Ga$_{2}$SnGeSb$_{2}$Te$_{8}$ (Pm, monoclinic)
functional: vdW-DF2
calculated band gap: 0.00 eV